Computed values

HSE06 run on Po3Se (space group Im-3m) finished: formation energy = 0.11 eV/atom
MACE-MPA-0 (machine-learned potential) run on GaAl2N2P (space group P3m1, No. 156) finished: formation energy = -0.74 eV/atom
r2SCAN run on Au8Cu6InGa (space group Cmmm, No. 65) finished: formation energy = -0.09 eV/atom
PBEsol run on NbW3C4 (space group Fmm2, No. 42) finished: formation energy = -0.23 eV/atom
PET-OMat-S (machine-learned potential) run on CdHg2C3N6 (space group C2/m) finished: formation energy = 0.29 eV/atom
r2SCAN run on Ca2V3O8 (space group C2/m, No. 12) finished: formation energy = -2.93 eV/atom
PBEsol run on Zr4Ta2Si4C (space group C2/m, No. 12) finished: formation energy = -0.47 eV/atom
PBEsol run on VNb2TaO8 (space group Imm2, No. 44) (remark: not the ground state; doubtful) finished: formation energy = -2.61 eV/atom